Computed values

| Compound | Symmetry | Case | Functional | Remark | Result |
|---|---|---|---|---|---|
| a (100) superlattice of rutile TiO2 and ZrO2 | - | 3 and 3 cation planes in turn, stress-free, space group P2 | r2SCAN+rVV10 | not checked against measurements | theoretical band-gap energy 2.66 eV |
| WS2 monolayer on a polar CuInP2S6 monolayer | - | 2×2 on 1×1 cells, the polar layer strained to fit, the polar layer's dipole towards WS2, which lies on its side with the Cu | optB86b-vdW | not checked against measurements | theoretical band-gap energy 1.11 eV |
| Al-doped monoclinic HfO2 (P21/c) with Al on 12.5% of cation sites and charge-compensating vacancies on 3.12% of O sites | - | stress-free, one quasi-random Hf28Al4O62 cell | DFT-HSE06 | not checked against measurements | theoretical band-gap energy (counting any defect levels) 5.54 eV |
| Si-doped t-Hf0.5Zr0.5O2 (P42/nmc, 9.38% Si on cation sites) | - | stress-free, one quasi-random Zr15Hf14Si3O64 cell | DFT-HSE06 | not checked against measurements; the tetragonal cell is distorted, and is tetragonal only on average | theoretical band-gap energy (counting any defect levels) 5.88 eV |
| polar o-Hf0.5Zr0.5O2 with 18.8% of the cations replaced by Eu and 4.69% of the O sites left vacant as compensation | - | stress-free, one quasi-random Hf13Zr13Eu6O61 cell | DFT-r2SCAN | not checked against measurements; the polar phase is strongly distorted; a more distorted form of the stress-free polar phase is lower; 4f levels left out | theoretical band-gap energy (counting any defect levels) 4.27 eV |
| polar orthorhombic (Pca21) HfO2 with Mg on 6.25% of the cation sites and compensating vacancies on 3.12% of the O sites | - | (001) film at 0% biaxial strain, one quasi-random Hf30Mg2O62 cell | DFT-PBEsol | not checked against measurements | theoretical band-gap energy (counting any defect levels) 3.85 eV |
| 5-layer stack of MoS2 in AbA BcB CaC AbA CaC stacking | - | sites lettered from the bottom, anions in capitals | HSE06 on r2SCAN+rVV10 geometries | not checked against measurements | theoretical band-gap energy 1.43 eV |
| Ca4Hf3O10 | P21/c | - | DD-PBE0 on r2SCAN+rVV10 geometries | the Ruddlesden-Popper cell can't hold tilts that may lower it | theoretical band-gap energy 6.88 eV |
| Pca21-phase Hf0.5Zr0.5O2 doped with 3.12% La and 3.12% Sc (cation-site basis) and containing 1.56% compensating O vacancies (O-site basis) | - | stress-free, one quasi-random Hf15Zr15LaScO63 cell, uniform polarization reversal with oxygen crossing the cation planes, through Pbcm | HSE06 on r2SCAN+rVV10 geometries | - | theoretical band-gap energy (at the transition state) 4.87 eV |
| zinc blende GaN with Mg on 4.17% of the cation sites and Hf on 4.17% of the cation sites | - | stress-free, one quasi-random Ga44Mg2Hf2N48 cell | HSE06 on r2SCAN+rVV10 geometries | this method missed its lab check | theoretical band-gap energy (counting any defect levels) 2.82 eV |
| gallium-doped Al0.75Sc0.25N, rocksalt phase, doping level 33.3% of cation sites | - | stress-free, one quasi-random Al20Ga16Sc12N48 cell | DFT (LDA) | the same calculation in HSE06 missed its lab check | theoretical band-gap energy (counting any defect levels) 1.96 eV |
| Sr-doped polar orthorhombic HfO2 (Pca2₁) with Sr on 6.25% of cation sites, compensating vacancies on 3.12% of O sites, and the dopants filling adjacent cation planes normal to b in turn | - | stress-free, Hf30Sr2O62 cell, lowest unconstrained path found for polarization reversal in 32 formula units | HSE06 on r2SCAN+rVV10 geometries | - | theoretical band-gap energy (at the transition state) 5.25 eV |
| Mg-doped monoclinic ZrO2 (P21/c) with Mg on 3.12% of cation sites and charge-compensating vacancies on 1.56% of O sites | - | clamped to the polar phase's (001) plane at +1% biaxial strain, in its own lowest orientation, one quasi-random Zr31MgO63 cell | HSE06 on r2SCAN+rVV10 geometries | not checked against measurements | theoretical band-gap energy (counting any defect levels) 5.12 eV |
| polar o-Hf0.5Zr0.5O2 with 6.25% of the cations replaced by La and 1.56% of the O sites left vacant as compensation | - | (111) film at +3% biaxial strain, one quasi-random Hf15Zr15La2O63 cell, lowest unconstrained path found for polarization reversal in 32 formula units | HSE06 on r2SCAN+rVV10 geometries | - | theoretical band-gap energy (at the transition state) 5.01 eV |
| wurtzite GaN alloyed with Be and Ti at 16.7% and 16.7% of the cation sites, respectively | - | stress-free, one quasi-random Ga32Be8Ti8N48 cell | DFT (LDA) | the same calculation in HSE06 missed its lab check | theoretical band-gap energy (counting any defect levels) 1.64 eV |
| superlattice of alternating (001) layers of anatase TiO2 and ZrO2 | - | 3 and 1 cation planes in turn, stress-free, space group C2 | HSE06 on r2SCAN+rVV10 geometries | not checked against measurements; its symmetry isn't settled | theoretical band-gap energy 3.71 eV |